Calculated properties

DFT (PBE) predicts that RbBiRu2O6 [P4/mmm, No. 123] (at the lattice parameters of KBiRu2O6) has a density of electronic states g(E) within roughly 0.2 eV on either side of the Fermi level of 0.507 states/eV per atom.

r2SCAN meta-GGA predicts that GeSi2C2Sn [P3m1, No. 156] has a density of electronic states g(E) within roughly 0.2 eV on either side of the Fermi level of 0.288 states/eV per atom.

WC gives La2CdGe [Amm2, No. 38] (at the lattice parameters of La2CdSi) a density of electronic states g(E) within roughly 0.2 eV on either side of the Fermi level of 1.079 states/eV per atom and a mean Fermi velocity ⟨v_F⟩ of 2.050 10⁵ m/s.

revPBE predicts that MoO2Se [P4/mmm, No. 123] (remark: doubtful) has a density of electronic states g(E) within roughly 0.2 eV on either side of the Fermi level of 0.196 states/eV per atom and a mean Fermi velocity ⟨v_F⟩ of 4.584 10⁵ m/s.

r2SCAN meta-GGA gives η-Hf3N2 [R-3m] (-1% biaxial strain in the (0001) plane) a density of electronic states g(E) within roughly 0.2 eV on either side of the Fermi level of 0.262 states/eV per atom, an elastic strain energy of 4.431 meV/atom and a half-trace of the in-plane stress tensor (compression negative) of -5.054 GPa.

r2SCAN meta-GGA gives Cr4CN3 [Pm-3m, No. 221] (under 7.5 GPa pressure) a density of electronic states g(E) within roughly 0.2 eV on either side of the Fermi level of 0.510 states/eV per atom, a DOS spin polarization near E_F of 76.19 % and a largest atomic spin magnetic moment of 2.419 Bohr magnetons.

revPBE predicts that antiperovskite Co3InN has a density of electronic states g(E) within roughly 0.2 eV on either side of the Fermi level of 0.564 states/eV per atom, a DOS spin polarization near E_F of -43.75 % and a largest atomic spin magnetic moment of 0.983 Bohr magnetons.

r2SCAN meta-GGA gives ZnSiBi2 [P4/mmm, No. 123] a density of electronic states g(E) within roughly 0.2 eV on either side of the Fermi level of 0.462 states/eV per atom.

DFT (PBE) gives Al5Co2MnNi2 [P4/mmm, No. 123] a density of electronic states g(E) within roughly 0.2 eV on either side of the Fermi level of 0.487 states/eV per atom, a DOS spin polarization near E_F of -22.08 % and a largest atomic spin magnetic moment of 2.363 Bohr magnetons.

PBE+D4 gives SrCaCu2Sb2 [P-3m1, No. 164] (uniaxially strained by -1% along [0001]) (remark: doubtful) a density of electronic states g(E) within roughly 0.2 eV on either side of the Fermi level of 0.063 states/eV per atom.

DFT (PBE) gives Cd2SSe [P4/mmm, No. 123] (-1% isotropic strain within the (001) plane) (remark: doubtful) a density of electronic states g(E) within roughly 0.2 eV on either side of the Fermi level of 0.093 states/eV per atom.

r2SCAN meta-GGA predicts that Li4MoH4 [I4/m] has a density of electronic states g(E) within roughly 0.2 eV on either side of the Fermi level of 0.216 states/eV per atom.

revPBE gives FeCoPdAu [Pmmm, No. 47] a density of electronic states g(E) within roughly 0.2 eV on either side of the Fermi level of 0.821 states/eV per atom, a mean Fermi velocity ⟨v_F⟩ of 3.238 10⁵ m/s, a DOS spin polarization near E_F of -66.69 % and a largest atomic spin magnetic moment of 3.081 Bohr magnetons.

DFT (PBE) predicts that Ca2AuInO4 [P4/mmm, No. 123] has a density of electronic states g(E) within roughly 0.2 eV on either side of the Fermi level of 0.154 states/eV per atom.

revPBE gives B2 AuCd [Pm-3m, No. 221] a density of electronic states g(E) within roughly 0.2 eV on either side of the Fermi level of 0.246 states/eV per atom and a mean Fermi velocity ⟨v_F⟩ of 15.16 10⁵ m/s.

DFT (PBE) gives CoNi3Si4 [R3, No. 146] (shear strain of +2.25% between the [0001] and [11-20] directions) a density of electronic states g(E) within roughly 0.2 eV on either side of the Fermi level of 0.307 states/eV per atom, an elastic strain energy of 1.399 meV/atom and a shear stress of 1.686 GPa.

DFT (PBE) predicts that AgGaTe2 [P4/mmm] (at 1 GPa) has a density of electronic states g(E) within roughly 0.2 eV on either side of the Fermi level of 0.462 states/eV per atom and a mean Fermi velocity ⟨v_F⟩ of 8.101 10⁵ m/s.

revPBE predicts that TaNiAgZn [P4mm, No. 99] (under 8 GPa pressure) has a density of electronic states g(E) within roughly 0.2 eV on either side of the Fermi level of 0.722 states/eV per atom.

rSCAN predicts that CrMoN2 [P-3m1, No. 164] (remark: doubtful) has a density of electronic states g(E) within roughly 0.2 eV on either side of the Fermi level of 0.652 states/eV per atom and a mean Fermi velocity ⟨v_F⟩ of 4.489 10⁵ m/s.

DFT (PBE) gives Pb2RuSnO6 [I4/m] a density of electronic states g(E) within roughly 0.2 eV on either side of the Fermi level of 0.446 states/eV per atom, a DOS spin polarization near E_F of -94.14 % and a largest atomic spin magnetic moment of 1.177 Bohr magnetons.

DFT (PBE) predicts that dichromium carbide (Cr2C) [P-31m, No. 162] has a density of electronic states g(E) within roughly 0.2 eV on either side of the Fermi level of 0.995 states/eV per atom.

DFT (PBE) predicts that Nb2WMo [Pmm2] has a density of electronic states g(E) within roughly 0.2 eV on either side of the Fermi level of 0.625 states/eV per atom.

DFT (PBE) predicts that CsNiFeAs2 [I-4m2, No. 119] has a density of electronic states g(E) within roughly 0.2 eV on either side of the Fermi level of 0.521 states/eV per atom.

WC gives MgCNi3 [Pm-3m, No. 221] a density of electronic states g(E) within roughly 0.2 eV on either side of the Fermi level of 0.893 states/eV per atom.